Simulation summary

Calculations on the gas-phase dissociative ionization e⁻ + AlBr3(NHMe2) → AlBr2(NHMe2) + Br⁺ + 2 e⁻ with B2GP-PLYP-D3(BJ)//ωB97X-D3(BJ) (remark: not checked against measurements) yield a 0 K thermochemical limit for the reaction of 16.28 eV. With PBE0-D3(BJ)//ωB97X-D3(BJ), we obtain for O atom elimination from GeO(OH)2 upon gas-phase electron capture to leave the Ge(OH)2⁻ anion (remark: not checked against measurements) a 0 K thermochemical limit for the reaction of 3.25 eV. Calculations on the gas-phase dissociative ionization e⁻ + GeMe3 → GeMe2 + CH3⁺ + 2 e⁻ with PBE0-D3(BJ)//ωB97X-D3(BJ) (remark: not checked against measurements; a structure keeps a stray imaginary mode) yield a 0 K thermochemical limit for the reaction of 12.11 eV. Calculations on the gas-phase dissociative ionization e⁻ + Ta(OEt)2 → Ta(OEt) + OEt⁺ (rearranged) + 2 e⁻ with ωB97M-V//ωB97X-D3(BJ) (remark: not checked against measurements; a ground state's spin is unsure) yield a 0 K thermochemical limit for the reaction of 11.67 eV.